monoclinic K2MoO2S2 in C2/c by HSEsol+SOC → calculated smallest valence-to-conduction band gap at the same k-point 3.223 eV
Cs2U2O6BrCl in Pm by GGA-PBEsol → B0 24 GPa
tetragonal MnCo2Ge in I4/mmm by GGA-PBEsol → volume per atom 11 Å^3/atom
monoclinic Mg2Ga2Al3 in C2/m, (001) surface plane, 13.3 Å thin film by GGA-PBEsol → workfunction 4.2 eV